Computed values

Calculations on tetragonal hafnium oxide (+5.4% shear deformation between [001] and [110]) with MS-B86bl yield an energy relative to the unstrained cell of -0.227 meV/atom and a shear stress of 0.045 GPa.
With MACE-MPA-0 (machine-learned potential), we obtain for NiAs-type scandium monotelluride (-2% (11-20) biaxial strain) an energy relative to the unstrained cell of 7.838 meV/atom and a mean in-plane stress, positive in tension of -2.518 GPa.
Calculations on Ba2InO3F [P4/nmm] (+1% biaxial strain in the (001) plane) with PET-OMAD-S (machine-learned potential) yield an energy relative to the unstrained cell of 1.522 meV/atom and a mean in-plane stress, positive in tension of 1.387 GPa.
With PET-OMAD-S (machine-learned potential), we obtain for Au5Ag [P-62m] (+2.25% shear strain between [0001] and [11-20]) an energy relative to the unstrained cell of 0.771 meV/atom and a shear stress of 0.633 GPa.
Calculations on Ta3NbCo4Ge4 [P-43m, #215] (uniaxial strain ∥ [110]: +1%, transverse dimensions constant) with rVV10 yield an energy relative to the unstrained cell of 1.506 meV/atom and a uniaxial stress, positive in tension of 2.994 GPa.
With r2SCAN, we obtain for ordered In0.2Al0.8N [Imm2, #44] (-1% (001) biaxial strain) an energy relative to the unstrained cell of 2.063 meV/atom and a mean in-plane stress, positive in tension of -2.792 GPa.
Calculations on In2AlBAs4 [Amm2, #38] (+0.75% (001) biaxial strain) with LDA yield an energy relative to the unstrained cell of 0.759 meV/atom and a mean in-plane stress, positive in tension of 0.757 GPa.
Calculations on zinc oxide [P42/mnm, #136] (+2.4% uniaxial deformation along [001]) with PBEsol yield an energy relative to the unstrained cell of 2.514 meV/atom and a uniaxial stress, positive in tension of 2.761 GPa.